DFT results

GaMgSe$_{2}$Br (#156) by DD-r²SCANH with spin-orbit coupling => offset of the lowest direct gap above the band gap computed with DD-r²SCANH 0.00 eV
BiSrO$_{2}$I (#63) by DD-r²SCANH with spin-orbit coupling => offset of the lowest direct gap above the band gap computed with DD-r²SCANH 0.28 eV
K3P7S19 (P21) by DD-r²SCANH => offset of the lowest direct gap above the band gap computed with DD-r²SCANH 0.18 eV
CsRbZrF6 (R3) by DD-r²SCANH with spin-orbit coupling => offset of the lowest direct gap above the band gap computed with DD-r²SCANH 0.02 eV
AlSi$_{2}$O$_{5}$F (#1) by DD-r²SCANH => offset of the lowest direct gap above the band gap computed with DD-r²SCANH 0.00 eV
HfSrF$_{6}$ (#166) by DD-r²SCANH with spin-orbit coupling => offset of the lowest direct gap above the band gap computed with DD-r²SCANH 0.00 eV
2H-TaLiS$_{2}$ (#194) by DD-r²SCANH with spin-orbit coupling => offset of the lowest direct gap above the band gap computed with DD-r²SCANH 0.84 eV
V$_{2}$O$_{5}$ (#63) by DD-r²SCANH => offset of the lowest direct gap above the band gap computed with DD-r²SCANH 0.12 eV